{"formula": "Ge1 O3 Ti1", "sg": "Amm2", "xc": "PBE", "harmonic mean of the directional hole effective masses [m0]": 0.763}
{"formula": "ordered InP0.5Sb0.5", "sg": "P4/mmm", "xc": "PBE", "density of states N(E) averaged over approximately E_F ± 0.2 eV [states/eV per atom]": 0.616, "average Fermi velocity [10⁵ m/s]": 7.151}
{"formula": "Co10 Mo1 Nb1", "sg": "R-3", "xc": "SevenNet-0 (machine-learned potential)", "G_VRH [GPa]": 53.64, "VRH Young's modulus [GPa]": 147.3, "elastic stiffness c11 [GPa]": 280.7, "elastic stiffness c12 [GPa]": 191.7, "elastic stiffness c13 [GPa]": 131.7, "elastic stiffness c33 [GPa]": 281.9}
{"formula": "Heusler TiAlRu2", "xc": "PET-MAD-S 1.6 (machine-learned potential)", "polycrystalline longitudinal sound velocity [km/s]": 6.222, "polycrystalline transverse sound velocity [km/s]": 3.429, "Debye temperature Θ_D from the average sound velocity [K]": 473.6}
{"formula": "ordered AlP0.5As0.25Sb0.25", "sg": "Pmm2", "xc": "r2SCAN", "calculated E_gap [eV]": 0.82}
{"formula": "Ta1 W2", "sg": "Fmmm", "case": "(001) biaxial strain, ε = +2.4%", "xc": "PBE", "lattice parameter a [angstrom]": 3.293, "b lattice parameter [angstrom]": 4.683, "length of lattice vector c [angstrom]": 13.32, "calculated density [g/cm3]": 17.74, "mean nearest-neighbour distance [angstrom]": 2.737, "shortest W nearest-neighbour distance [angstrom]": 2.709}
{"formula": "delta′-NbN", "sg": "P63/mmc", "case": "starting model isostructural with NiAs", "xc": "WC", "remark": "doubtful: it includes the strain energy of another functional's geometry", "relative energy E_rel vs. the WC-type polymorph [meV per atom]": 150.6}
{"formula": "S1 Se1 Sn1", "sg": "Cc", "case": "-0.8% uniaxial deformation along [010]", "xc": "PBE", "harmonic mean of the directional hole effective masses [m0]": 0.929}
{"formula": "Mo3 N7 W4", "sg": "P-6m2", "case": "ordered, space group P-6m2, 7% unlike pairs", "xc": "PET-OMat-S (machine-learned potential)", "formation energy [eV/atom]": -0.30}
{"formula": "AgCuAl2", "sg": "P-6m2", "case": "-1.5% biaxial strain in the (0001) plane", "xc": "EAM (force field)", "remark": "doubtful: it relaxed to a cell whose proportions differ from the given one's by over 8%; without LO-TO splitting", "highest-frequency Γ mode without LO–TO splitting [cm^-1]": 270}
{"formula": "Mo1 S1 Se1", "case": "two-dimensional crystal, biaxial strain ε_∥ = -2%", "xc": "GFN1-xTB (tight binding)", "lowest optical phonon frequency at Γ (imaginary shown as negative) [cm^-1]": 179.6}
{"formula": "ordered Ge0.5Si0.5C", "sg": "P3m1", "case": "+2% biaxial (0001) strain at constant perpendicular cell length", "xc": "PBEsol", "energy relative to the unstrained structure [meV per atom]": 14.32, "mean biaxial stress (tension positive) [GPa]": 10.10}